With PBE+D4, we obtain for ordered Mg0.75Zn0.25O (P3m1) (-1.5% equibiaxial strain in (11-20)) a harmonic average of the effective mass of holes over crystal directions of 1.055 m0.
Calculations on Cs2SrV4O12 (P4/mmm) (uniaxial [001] strain of +3%) with r2SCAN meta-GGA yield a mean lateral strain ε_lat of -0.712 %.
Experiment gives ZnO (wurtzite, P63mc) at ambient pressure a band gap of 3.2 eV. Calculations on ZnO (at 10 GPa) with DFT (PBE) yield a theoretical bandgap of 0.8 eV.
Calculations on In6GaSbAs6 (R3m) (at 1.5 GPa) with r2SCAN meta-GGA yield a V/N of 28 A^3/atom.
With DFT (PBEsol), we obtain for YLaSi2O7 (C2) a V/N of 14 A^3/atom.
Calculations on LiRhAl2 (Fm-3m) (+2% equibiaxial strain in (001)) with PET-OMat-S (machine-learned potential) (remark: without LO-TO splitting) yield an ω_max(Γ) of 436 cm^-1.
With PET-OMat-S (machine-learned potential), we obtain for In2AlGaO6 (Cm) (+4.5% biaxial strain in the (100) plane) a strain-induced change in total energy of 21.84 meV/atom and a mean in-plane normal stress in the tension-positive convention of 6.614 GPa.
With DFT (PBEsol), we obtain for Ge2Si3 (Imm2) (+0.5% uniaxial strain along [001]) a theoretical lowest direct bandgap of 0.313 eV.
Calculations on InGa2P3 (Cm) (uniaxial [100] strain of +2.25%) with DFT-LDA yield a harmonic average of the effective mass of holes over crystal directions of 0.208 m0, a strain-induced change in total energy of 3.907 meV/atom and a σ (uniaxial, tension positive) of 2.629 GPa.
When unstrained InPS4 (I-4) is measured, the refractive index is 2.3784 (at 577 nm, in the basal plane). With DFT (PBEsol), we obtain for InPS4 (I-4) (+0.75% equibiaxial strain in (100)) a lowest Γ-point phonon frequency excluding acoustic modes (imaginary reported as negative) of 77.54 cm^-1, a mean high-frequency relative permittivity of 5.926 and a zero-frequency electronic refractive index (directional average) of 2.434.
Calculations on Mg2ZrGeO6 (R3) with DFT (PBE) (remark: doubtful) yield a lowest Γ-point phonon frequency excluding acoustic modes (imaginary reported as negative) of 171.6 cm^-1.
With MACE-MPA-0 (machine-learned potential), we obtain for ordered Sr0.5Ca0.5Pt3O4 (Pm-3) a V/N of 13 A^3/atom.
Calculations on Sn6S (P-31c) with GFN1-xTB (tight binding) yield a K0 of 134 GPa.
Calculations on HfZr2SiO8 (I-4) with DFT (PBE) yield a theoretical lowest direct bandgap of 4.157 eV.
Calculations on a 2D form of ZrSnS4 (+0.5% in-plane biaxial strain) with HSE06@PBE yield a theoretical lowest direct bandgap of 1.746 eV.
With DFT (PBEsol), we obtain for Si3Sb4 (P31c) a theoretical density of 4.739 g cm⁻³, a mean nearest-neighbour distance of 2.605 Å, a cell parameter a of 10.92 Å, a c of 7.750 Å and a ⟨d⟩ from the Sb site to its 3 NNs of 2.632 Å.
With r2SCAN meta-GGA, we obtain for ordered Si0.125Ge0.875 (P-43m) (-2% equibiaxial strain in (110)) (remark: without LO-TO splitting) an ω_max(Γ) of 410 cm^-1.
With DFT (PBEsol), we obtain for a sheet of InGaSe2 (remark: doubtful) an ionization energy of 5.8 eV.
Calculations on Ag2In2SbF (P4mm) (at 10 GPa) with r2SCAN meta-GGA yield a N(E) within ~0.2 eV of EF of 0.229 states/eV per atom.
Calculations on Ga2AlP2As (P3m1) (uniaxial [1-100] strain of -2%) with GFN1-xTB (tight binding) yield a V/N of 22 A^3/atom.
Calculations on NaLi3H4 (Pmmm) (-0.75% biaxial strain in the (100) plane) with SevenNet-0+D3(BJ) (machine-learned potential) yield a strain-induced change in total energy of 0.368 meV/atom and a mean in-plane normal stress in the tension-positive convention of -0.929 GPa.
Calculations on PbSi5C5Sn (P3m1) with SevenNet-l3i5 (machine-learned potential) yield a V/N of 14 A^3/atom.
With WC, we obtain for MgGeN2 (P-6m2) (remark: doubtful) a N(E) within ~0.2 eV of EF of 0.096 states/eV per atom.
With r2SCAN+D4, we obtain for GaAl5PAs5 (Cm) a V/N of 22 A^3/atom.